First-principles data

1. Ag<sub>4</sub>Li (Immm, orthorhombic): HSE12 calculated energy gap 0.0 eV
2. Y3PdNiCuSi3 (P-6), +1.2% biaxial strain in the (0001) plane: CHGNet 0.3.0 (machine-learned potential) atomic volume 18 A^3/atom
3. AlNb<sub>2</sub>MoC<sub>3</sub> (R3m, rhombohedral): OFR2 DOS within ~0.2 eV of E<sub>F</sub> 0.335 states/eV per atom
4. Co<sub>6</sub>NiGe (P-6m2, hexagonal), -1.5% (0001) biaxial strain: SevenNet-l3i5 (machine-learned potential) strain energy E<sub>s</sub> 5.531 meV per atom, mean in-plane stress σ<sub>∥</sub> (positive = tensile) -5.346 GPa
5. silver tetrachlorogallate (AgGaCl<sub>4</sub>) (P-1, triclinic): r2SCAN+D3(BJ) (remark: doubtful: it includes the strain energy of another functional's geometry) E<sub>form</sub> -1.1 eV/atom
6. GaRu<sub>2</sub>Sc<sub>3</sub> (P4/mmm, tetragonal), +2% (001) biaxial strain, out-of-plane dimension fixed: r2SCAN DOS within ~0.2 eV of E<sub>F</sub> 0.463 states/eV per atom, strain energy E<sub>s</sub> 11.99 meV per atom, mean in-plane stress σ<sub>∥</sub> (positive = tensile) 5.327 GPa
7. tantalum carbide (TaC) (P6<sub>3</sub>/mmc, hexagonal), optimized from the NiAs prototype: r2SCAN longitudinal acoustic velocity (polycrystalline average) 6.406 km s⁻¹, transverse acoustic velocity v<sub>T</sub> in polycrystalline form 3.710 km s⁻¹, Debye temperature from elastic constants 539.4 K [experiment: TaC (NaCl type, Fm-3m): Debye temperature 572 K (from elastic constants)]
8. AlAuV<sub>4</sub>Si<sub>2</sub> (P-6m2, hexagonal): OFR2 E<sub>form</sub> 0.1 eV/atom
9. Sc<sub>2</sub>Pb<sub>2</sub>S<sub>3</sub>Po<sub>2</sub> (P-3m1, trigonal): r2SCAN+rVV10 C44 7.84 GPa, ν<sub>H</sub> 0.368
10. ZnMgSSe (Pm, monoclinic), +1.6% (001) biaxial strain, out-of-plane dimension fixed: r2SCAN calculated energy gap 2.5 eV
11. Rh<sub>2</sub>TaMg (P4/mmm, tetragonal): optPBE-vdW atomic volume 16 A^3/atom
12. PbMn<sub>3</sub>Ge<sub>2</sub> (P6/mmm, hexagonal): PBEsol VRH-averaged elastic modulus E 206.1 GPa, C11 263.3 GPa, C12 87.69 GPa, C13 72.85 GPa, C33 230.1 GPa, C44 76.15 GPa
13. MnMgRb<sub>2</sub>F<sub>6</sub> (P4/mmm, tetragonal), +1.5% (001) biaxial strain: PBEsol+U (remark: not the ground state) net magnetization 0.5 Bohr magnetons per atom
14. C<sub>15</sub>H<sub>10</sub>O<sub>2</sub> (P-1, triclinic), under 1.5 GPa pressure: r2SCAN+D3(BJ) (remark: doubtful) effective mass of electrons 2.77 m₀
15. Sn5Se6 (R-3m): r2SCAN+rVV10 atomic volume 27 A^3/atom
16. Al<sub>3</sub>In<sub>2</sub>N<sub>5</sub> (C2/m, monoclinic), +2% (001) biaxial strain, out-of-plane dimension fixed: r2SCAN mean NN distance 2.066 Å, shortest Al–neighbor distance in the first coordination shell 1.978 Å, d<sub>max</sub> from Al to its first coordination shell 2.302 Å
17. ScInB<sub>2</sub>N<sub>4</sub> (I-42m, tetragonal): LDA atomic volume 9 A^3/atom
18. TiRbBr<sub>3</sub> (P6<sub>3</sub>/mmc, hexagonal), -0.8% (11-20) biaxial strain: LDA (remark: doubtful) spin polarisation of the electronic states near the Fermi level 71.37 %
19. cyclododecasulfur (sulfur), +3% (001) biaxial strain: LDA calculated E<sub>g</sub>^dir 2.300 eV
20. Al<sub>4</sub>GaBP<sub>6</sub> (Cm, monoclinic): PBEsol E<sub>form</sub> -0.4 eV/atom
21. Sn<sub>6</sub>PdCu (R-3, rhombohedral): HSE06 atomic volume 24 A^3/atom
22. Na2ThP2 (P-3m1): HSE06 E<sub>form</sub> -1.0 eV/atom
23. Sn<sub>2</sub>TiWSe<sub>8</sub> (C2/m, monoclinic): r2SCAN shortest Sn–neighbor distance in the first coordination shell 2.745 Å, d<sub>max</sub> from Sn to its first coordination shell 2.749 Å
24. TiCoAl (P-62m): PBEsol length of lattice vector a 6.888 Å, cell length c 2.920 Å, density ρ 5.553 g/cm^3, mean NN distance 2.479 Å